MnFePtNi9 (space group Amm2) by SevenNet-l3i5 (machine-learned potential) -> bulk modulus 201 GPa
Ti4Ag3 (space group I4/mmm) by r²SCAN+rVV10 -> volume 17 Å³ per atom
intermetallic Zr2FeIn (space group P4/mmm), (110)-oriented surface, 11.1 Å thin film by r2SCAN (remark: doubtful) -> surface energy 1.5 J/m²
Cs3H2F (space group Immm), (001) surface, 13.0 Å film by r²SCAN+D3(BJ)-ATM -> surface energy 0.3 J/m²
thortveitite-type In2Si2O7, Si-site Li, 1 out of 6 by PBEsol -> net spin moment of the cell 3 μB, largest spin moment on one atom 0.641 μB
intermetallic Co4Pt5Cu (space group P4/mmm), (110)-oriented surface, 7.6 Å thin film by PBEsol -> surface energy 2.5 J/m²
L12 CrPt3 (space group Pm-3m), Sb substituting for Cr, 1 in 8 by HSE06 -> density of states within about 0.4 eV of the Fermi level 0.769 states/eV per atom, spin polarisation near the Fermi level 33.80 %, largest spin moment on one atom 3.523 μB
lithium niobium oxide (Li2NbO3) (space group C2/m) by HSE12+SOC -> calculated smallest direct gap 2.563 eV, hole mass (harmonic mean over directions) 1.904 m_e